crystal	case	method	remark	result
isolated neutral Zn–Ru atom pair	lowest electronic state found, classical scattering by the repulsive part of the potential, by centre-of-mass energy	scalar-relativistic CCSD(T)	not checked against measurements	transport cross-section σtr at E = 100 eV 4.11 Å²; transport cross-section σtr at E = 300 eV 2.58 Å²; transport cross-section σtr at E = 1000 eV 1.42 Å²; transport cross-section σtr at E = 3000 eV 0.779 Å²
silicon dangling bond backed by one germanium, one oxygen and one silicon atom near the interface of HfO2/SiO2 on Si0.75Ge0.25(001) strained to the silicon lattice	0.6 Å into the Si0.75Ge0.25 from interface 1, the upper (001) face of Si0.75Ge0.25 against SiO2, total charge 0, reaction: Si• + H2S → Si-SH + H	LC-ωPBE	one path at one site in one model; the released atom ends up bonded, not free; an end point may not be fully relaxed; more than one step, with one saddle converged; not checked against measurements	transition-state energy, ETS, with the bare neutral dangling bond and H2S in the gas phase as the energy zero 1.49 eV
Mo((CH3)3CN)2(N(CH3)2) adsorbed on Mo(110)	-	rev-vdW-DF2	-	net charge of the adsorbed species by Bader analysis -1.45 e; work-function difference between the surface with and without the adsorbate, one adsorbate per 1.75 nm² -1.22 eV; highest-frequency harmonic mode of the adsorbate 3031 1/cm
initially clean Si(100)-p(2×2) with buckled dimers after adsorption of 8.5 Cl atoms per nm²	reaction HCl(g) → Cl(surface) + 1/2 H2(g), 1.18 nm² cell	rev-vdW-DF2//r2SCAN+rVV10	r2SCAN+rVV10 missed its lab check on metals; a rebuilt layer, which a real surface needn't reach	average reaction energy from zero to this coverage -1.41 eV
film of SiO2 on (110) Si0.75Ge0.25 fully strained to Si	Si atom (bonded to 2 O at 1.61 to 1.62 Å, 1 Si at 2.31 Å and 1 Ge at 2.38 Å; bonded to the added O; 0.9 Å into the Si0.75Ge0.25 from the interface) at interstitial O (charge 0; 0.3 Å into the Si0.75Ge0.25 from the interface) in a stack	PBEsol ΔSCF on HSE06 geometries	atoms' shifts narrowly missed their lab check; one small model of the interface; the frozen core made Si's shifts 12% too large in test molecules	Si 2p CLS vs. the mean BE in the defect-free Si0.75Ge0.25 interior 1.29 eV; Si 2p core-level shift in the initial-state approximation, relative to the average for atoms inside the Si0.75Ge0.25 in the absence of the defect 0.55 eV; screening contribution to the Si 2p core-level shift, referenced to the average inside the Si0.75Ge0.25 without the defect 0.74 eV
bare TiN(100)	tricarbonyl(1,3-cyclohexadiene)ruthenium adsorbed on a full inhibitor layer of bis(dimethylamino)dimethylsilane (bound by SiMe2(NMe2)2 → SiC4H12N* + C2H6N*; 1.1 per nm²), less one molecule per cell,, 1.78 nm² cell	transition-state theory on r2SCAN+rVV10	not checked against measurements; with estimated vibrations	kB T² d ln k_des/dT for molecular desorption at 250 °C 1.10 eV; log10 of the pre-exponential for desorption of the adsorbed molecule without reaction, in s⁻¹, at 250 °C 19.2; lg(k_des/s⁻¹), molecular desorption, T = 150 °C 6.0; lg(k_des/s⁻¹), molecular desorption, T = 250 °C 8.6; lg(k_des/s⁻¹), molecular desorption, T = 350 °C 10.2
Ge(100) 2×1 with both atoms of every dimer bearing one Cl	etch step (*Ge)2GeCl2 + Cl(g) → (*Ge)GeCl3 + *Ge• (Cl• breaking the Ge-Ge back bond; once the site has reacted with 1 Cl2), 1.28 nm² cell	transition-state theory on HSE06-D3(BJ)//r2SCAN+rVV10	this method missed its lab check on barriers; includes the strain of a crowded layer; semilocal DFT tends to lower or remove radicals' barriers; the path was followed in a higher electronic state	log10 of the rate constant (s⁻¹) from the adsorbed state at 25 °C 8.5; log10 of the rate constant (s⁻¹) from the adsorbed state at 250 °C 9.8; log10 of the rate constant (s⁻¹) from the adsorbed state at 600 °C 10.6
atomic N on the stepped Ir(211) surface	1.4 N atoms/nm², most stable site	rev-vdW-DF2	-	N vibrational frequency (lowest of three modes, frozen lattice) 188 1/cm; N vib. freq. (fixed host, 2nd highest of 3 modes) 585 1/cm; N vibrational frequency (highest of three modes, frozen lattice) 619 1/cm